First-principles data

formula, space group, case, experimental value, functional, remark, bulk modulus [GPa]
tetragonal Pt5Si2Y2, "P4/mmm, tetragonal", -, -, PET-OMat-S (machine-learned potential), -, 155
monoclinic AuBiO6Sr2, "C2/m, monoclinic", -, -, MACE-MPA-0 (machine-learned potential), -, 81
Zr2V2C3N, R-3m, -, -, SevenNet-l3i5 (machine-learned potential), -, 249
Ti3NbN, Pm-3m, -, -, PET-OMat-S (machine-learned potential), -, 166
hexagonal InTiZn, "P6_3/mmc, hexagonal", -, -, HSE06, -, 104
triclinic C3H5NSe2, "P-1, triclinic", -, -, rVV10, -, 10
rhombohedral Al3GaHf2, "R-3m, rhombohedral", -, -, BEEF-vdW, -, 121
HfRhGa, Pnma, -, -, SevenNet-l3i5 (machine-learned potential), -, 127
hcp Rb, "P6_3/mmc, hexagonal", -, "Rb (bcc, Im-3m): bulk modulus 2.5 GPa", PET-OMat-S (machine-learned potential), -, 3
cubic Cu2Ge, "Fm-3m, cubic", -, -, SevenNet-0 (machine-learned potential), -, 103
monoclinic Co4FeSn, "C2/m, monoclinic", -, -, MACE-MPA-0 (machine-learned potential), -, 154
monoclinic CaO7SrV2, "C2, monoclinic", -, -, HSE06, -, 71
HfSe, P63/mmc, -, -, PBEsol, -, 141
Fe5Ga, P4/mmm, on the lattice of Fe5Si, -, PBEsol, doubtful: it relaxed to a cell whose proportions differ from the given one's by over 8%, 219
MoAu8, I4/mmm, -, -, PBEsol, -, 174
NiIr2Si2, P-3m1, on the lattice of RuIr2Si2, -, PET-OMat-S (machine-learned potential), -, 173